θ-Al2O3 (space group C2/m), vacancy of Al, charge 0, spin 3/2, on the Al site with 4 O at a mean 1.77 Å, about C2 symmetry, nucleus: Al with 6 O at 1.82 to 1.95 Å, part of the defect, 3.58 Å from the atom with the most spin by PBEsol on HSE06 geometries (remark: the ground state is unsure) => quadrupole coupling constant C_Q(²⁷Al) 6.15 MHz, Voronoi spin population of the atom -0.006 electrons